DFT results

Mg₂Sn₂Sr (P4/nmm), (100) surface plane, slab thickness = 7.1 Å by r²SCAN -> VBM depth below vacuum 3.11 eV
Hg₂ORb₄ (C2/m), (110) surface plane, slab thickness = 12.3 Å by HISS -> E_vac − EF 1.84 eV
Ba₃Ge₄Zn₂, slab cut parallel to the (110) plane, slab thickness of about 8 Å, indexed in the ordered cell, Zn atoms nearest the surface replaced with Cd by PBEsol -> calculated bandgap 0.00 eV
NbO₄Sc (Pnc2), Ge_Nb, 1 out of 8 by r²SCAN -> substitution energy 6.71 eV
Ca₂Ga₂Sr (I4/mmm), (100) surface plane, slab thickness = 14.5 Å by HSEsol -> density of states within about 0.2 eV of the Fermi energy 0.597 states/eV per atom
Ga₂IrLaRu (I4̄m2), (100) surface plane, slab thickness = 8.7 Å by vdW-DF-cx -> density of states within about 0.2 eV of the Fermi energy 0.744 states/eV per atom
Ge₈Si₃Sn (C2), Sb_Ge (site 4 of 5), 1 out of 24 by r²SCAN -> lattice parameter along the a axis 5.732 Å, b 17.06 Å, c lattice constant 5.723 Å, doped-site bond distance d_avg, averaged over the 4 nearest neighbours 2.658 Å, ΔV_atom/V_atom 1.874 %
wurtzite-derived Mg₂N₃Sb, (100) surface plane, slab thickness = 5.1 Å by HSE06 -> average nearest-neighbor distance ⟨dNN⟩ 1.980 Å, vertical distance between the film's topmost and bottommost nuclei 3.294 Å, shortest interatomic distance d_min 1.944 Å